Simulation summary

According to DFT-r2SCAN, Heusler Ru2MnSi (Fm-3m) has a ΔE_f of -0.56 eV atom⁻¹.

At the revPBE level, grossular garnet Ca3Al2Si3O12 (remark: of the electrons alone, at long wavelengths) shows a n of 1.79 and a birefringence of 0.000. In experiments on it, the refractive index is 1.73 (grossular garnet, polycrystal, at 589 nm, massive green natural material).

According to OFR2, D022 VNi3 (I4/mmm) has a lattice constant a of 3.484 angstrom and a unit cell dimension c of 7.108 angstrom. As measured, it has a = 3.542, c = 7.173 Å (D022).

At the vdW-DF3-opt2 level, colquiriite-type LiSrAlF6 shows a ΔE_f of -3.74 eV atom⁻¹.

According to r2SCANh, 3C-SiC (F-43m) has a bulk modulus of 233 GPa. Experiment gives it a bulk modulus of 225 GPa (β (3C), 298 K, from elastic constants).

At the vdW-DF3-opt2 level, AlB2-type MnB2 shows a lattice constant a of 2.987 angstrom and a unit cell dimension c of 2.935 angstrom. In experiments on MnB2 (P6/mmm), a = 3.009, c = 3.039 Å.

According to HSE06+D3, B2 CsAu has a computed smallest valence-to-conduction band separation at the same k-point of 1.59 eV.

According to PBE+D3, ZnCr2O4 (Fd-3m) has a static relative permittivity of 11.2.